Computed values

diamond-cubic Ge [Fd-3m], interstitial H, at the measured lattice, charge 0, spin 1/2, about D3d symmetry, nucleus: Ge with 1 H at 1.68 Å and 3 Ge at 2.41 to 2.42 Å, with the most spin, mean of 2 alike by DFT-HSE06 (remark: this charge is never the stable one; probably depends on the cell's size; the isotropic part lacks core polarization) -> a_iso(⁷³Ge) -66.2 MHz, ⁷³Ge dipolar hyperfine constant T (A∥ = a_iso + 2T) -10.5 MHz
zinc-blende Si0.5Ge0.5, Fe_{Si} defect, an ordered alloy, charge 0, spin 2, about C3v symmetry, nucleus: Ge with 4 Si at 2.39 to 2.40 Å, 6.06 Å from the atom with the most spin, mean of 6 alike by DD-PBE0 on HSE06 geometries (remark: the isotropic part lacks core polarization) -> a_iso(⁷³Ge) -1.44 MHz, ⁷³Ge dipolar hyperfine constant T (A∥ = a_iso + 2T) -0.28 MHz
argutite (GeO2), Si_{Ge}–Ga_{Ge} complex, charge 0, spin 1/2, about Cs symmetry, nucleus: Ge with 6 O at 1.83 to 2.05 Å, 2.05 Å from the atom with the most spin by DFT-HSE06 (remark: the isotropic part lacks core polarization) -> a_iso(⁷³Ge) 4.32 MHz, ⁷³Ge dipolar hyperfine constant T (A∥ = a_iso + 2T) 0.16 MHz